Calculated properties

monoclinic Nb6CP2 (110) surface (C2/m), 6.3 Å thin film
functional: HSEsol
work function: 3.72 eV

monoclinic MnGe2Cl6 (C2/m), neutral H at an interstitial site, 27-atom simulation cell
functional: DD-RSH-CAM
computed widest gap in the density of states around E_F: 4.526 eV
computed ε(lowest unoccupied) − ε(highest occupied): 4.526 eV
total magnetic moment per cell: 14 μB
largest atomic spin magnetic moment: 4.659 μB

hexagonal LaNi2Ga (10-10) surface (P63/mmc), 14.4 Å thin film
functional: mBEEF
remark: doubtful: it includes the strain energy of another functional's geometry
surface energy: 1.53 J/m2

trigonal Ti3TaSn2 (10-10) surface (P-3m1), 12.1 Å thin film
functional: vdW-DF-C09
density of electronic states g(E) within roughly 0.2 eV on either side of the Fermi level: 0.970 states/eV per atom

trigonal CaPb2Te3 (P-3m1)
functional: DFT-r2SCAN
formation energy per atom: -0.97 eV per atom

cubic TiFe4Au (F-43m), Sc substituting for Ti, 1-in-4 replacement
functional: PBEsol+DMFT
largest long-lived d-shell local moment in the paramagnetic state: 1.619 μB
max. d-shell μ_inst: 2.287 μB

AgAl3In2Se8 (P-4)
functional: DFT-r2SCAN
transverse wave speed c_T in a polycrystalline solid: 1.922 km s⁻¹
Θ_D (elastic): 213.5 K

Ni6SnTeSe (I4mm), (100) surface, 5.6 Å film
functional: DFT (LDA)
computed energy gap: 0.00 eV

monoclinic ordered In0.2Ga0.4Al0.4P (010) surface (Cm), 3.9 Å thin film
functional: DFT-PBEsol
surface energy: 0.71 J/m2

ScSnTe (P4/nmm), (100) surface, 10.1 Å film
functional: DFT-HSE06
density of electronic states g(E) within roughly 0.2 eV on either side of the Fermi level: 0.443 states/eV per atom

tetragonal Pb2OPo (P4/nmm)
functional: DFT (LDA)
computed energy gap: 0.50 eV

tetragonal Y2Au2Pb (P42/mnm), Ag substituting for Pb, 1-in-8 replacement
functional: DFT-HSE06
remark: doubtful: it includes the strain energy of another functional's geometry
substitution energy E_sub: 0.67 eV

trigonal ordered Ga0.625Al0.375Te0.375Se0.625 (P3m1), Bi substituting for Se (site 5 of 5), 1-in-15 replacement
functional: r²SCAN+D3(BJ)
substitution energy E_sub: 2.08 eV

6H-ZnS (P63mc)
functional: WC
computed widest gap in the density of states around E_F: 2.001 eV
computed ε(lowest unoccupied) − ε(highest occupied): 2.001 eV
expt.: band gap = 3.84 eV (6H)

monoclinic BaNiGa2 (P21/m)
functional: DFT-HSE06
computed energy gap: 0.00 eV

InAl5As6 (C2), neutral As interstitial, 48-atom cell, from the pure elements
functional: TM
remark: doubtful: it includes the strain energy of another functional's geometry
ΔE_f: 2.67 eV

orthorhombic CsK2I2Br (Cmmm)
functional: MS-PBEl
remark: doubtful
harmonic mean of the directional hole effective masses: 1.241 m₀

tetragonal TiCoPtGa (100) surface (I-4m2), 3.9 Å thin film
functional: DFT (LDA)
density of electronic states g(E) within roughly 0.2 eV on either side of the Fermi level: 0.491 states/eV per atom

rhombohedral AgInSe2 (R-3m), Ni substituting for Ag, 1-in-7 replacement
functional: r²SCAN+rVV10
substitution energy E_sub: 0.29 eV

tetragonal Ti4RhCo (P4/mmm)
functional: DFT-r2SCAN
atomic volume: 14.8 Å^3/atom

tetragonal MnAl4 (I4/m)
functional: WC
computed energy gap: 0.00 eV

cubic YAl3N4 (Pm-3m)
functional: PET-OMat-S (machine-learned potential)
atomic volume: 10.5 Å^3/atom

tetragonal LaRuIrB2 (100) surface (I-4m2), 7.8 Å thin film
functional: r²SCAN+SOC
work function: 4.13 eV

trigonal Ni3AuInBi (P3m1)
functional: DFT-PBEsol
lowest zone-center optical phonon frequency (negative if imaginary): 41.73 cm^-1